First-principles data

Q: What does r2SCAN give for the (110) orthorhombic Ge2 Ni1 Rh1 surface [Pmc2_1] (no spin)?
A: The E_surf is 1.4 J/m2.

Q: What does r2SCAN give for the (021) orthorhombic B4 Co5 Y2 surface [Fmmm]?
A: The E_surf is 2.4 J/m2.

Task: estimate the r2SCAN result for the (100) cubic Bi2 Pt3 S2 surface [I2_13].
Answer: E_surf 0.7 J/m2

Q: What does LDA give for the (11-2) monoclinic C4 Nb5 Zr1 surface [C2/m]?
A: The E_surf is 2.4 J/m2.

Task: estimate the r2SCAN+rVV10 result for the (010) orthorhombic Ir2 S2 Sc7 surface [Imm2].
Answer: E_surf 1.2 J/m2

Task: estimate the r2SCAN result for the (001) monoclinic Sb2 Sn4 Zr3 surface [C2].
Answer: E_surf 1.2 J/m2

Q: What does r2SCAN give for the (33-1) monoclinic C12 Cd11 In1 N24 surface [C2/m]?
A: The E_surf is 0.3 J/m2.

As measured, Pb (fcc, Fm-3m) has a mean surface energy of 0.61 J/m² (best value, extrapolated to 0 K).
Q: What does r2SCAN+rVV10 give for the (210) fcc Pb surface?
A: The E_surf is 0.5 J/m2.

Q: What does r2SCAN+rVV10 give for the (111) cubic C3 Cs2 O9 Sr2 surface [I2_13] (remark: may be polar)?
A: The E_surf is 0.7 J/m2.

Q: What does r2SCAN give for the (311) spinel MgSc2Se4 surface?
A: The E_surf is 0.7 J/m2.

Task: estimate the r2SCAN result for the (211) cubic Mo7 W24 Zr1 surface [Fm-3m].
Answer: E_surf 3.5 J/m2

Task: estimate the r2SCAN result for the (01-11) trigonal Hf5 O36 Sb1 Sr24 surface [P-3].
Answer: E_surf 0.9 J/m2

Q: What does r2SCAN give for the (21-30) hexagonal Al3 Cu1 Er3 Sn2 surface [P-62m]?
A: The E_surf is 1.1 J/m2.

Q: What does r2SCAN+D4 give for the (001) orthorhombic As1 Sb1 Se3 surface [Pnma]?
A: The E_surf is 0.2 J/m2.

Task: estimate the r2SCAN result for the (100) surface of Er3Zr2Sn4 [P21/c].
Answer: E_surf 1.2 J/m2

Task: estimate the r2SCAN result for the (100) NaCl-type ZrP surface.
Answer: E_surf 0.8 J/m2

Q: What does r2SCAN+rVV10 give for the (100) surface of YAlSe3 [Pm] (remark: may be polar)?
A: The E_surf is 0.4 J/m2.

Q: What does r2SCAN give for the (110) tetragonal TiRh surface?
A: The E_surf is 2.1 J/m2.

Q: What does r2SCAN give for the (001) tetragonal Li1 Ni4 O5 surface [I4/m]?
A: The E_surf is 1.1 J/m2.

Task: estimate the r2SCAN result for the (103) tetragonal La1 N2 Nb1 surface [P4/nmm] (remark: perhaps lowered by a distortion).
Answer: E_surf 1.0 J/m2

Q: What does r2SCAN give for the (105) tetragonal Ir2 Si2 Th1 surface [I4/mmm]?
A: The E_surf is 1.8 J/m2.

Q: What does r2SCAN+rVV10 give for the (010) orthorhombic Ag2 Sn1 Te3 surface [Imm2]?
A: The E_surf is 0.3 J/m2.

Task: estimate the r2SCAN result for the (114) tetragonal Nb4 W5 surface [I4/mmm].
Answer: E_surf 3.3 J/m2

Task: estimate the r2SCAN+rVV10 result for the (30-32) hexagonal Bi1 Li1 Na1 surface [P-62m].
Answer: E_surf 0.5 J/m2

Q: What does r2SCAN give for the (100) orthorhombic Al5 Cu1 Rh6 surface [Cmmm]?
A: The E_surf is 2.2 J/m2.

Task: estimate the r2SCAN+rVV10 result for the (211) inverse spinel Zn2SnO4 surface [Imma].
Answer: E_surf 1.4 J/m2

Q: What does r2SCAN give for the (001) triclinic Al8 Bi1 In3 Sb12 surface [P1]?
A: The E_surf is 0.5 J/m2.

Task: estimate the r2SCAN+rVV10 result for the (31-1) monoclinic Bi1 O4 Te1 surface [Cc].
Answer: E_surf 0.9 J/m2

Q: What does r2SCAN+U+rVV10 give for the (001) orthorhombic Mg1 O4 Se1 surface [Cmcm]?
A: The E_surf is 0.9 J/m2.

Task: estimate the r2SCAN result for the (111) surface of Zr6AuIn [Pm-3].
Answer: E_surf 1.8 J/m2

Task: estimate the r2SCAN+rVV10 result for the (22-1) monoclinic Ag1 Se3 Sn2 surface [C2/m].
Answer: E_surf 0.5 J/m2

Q: What does r2SCAN+rVV10 give for the (10-3) surface of ScSe3 [P21/m]?
A: The E_surf is 0.3 J/m2.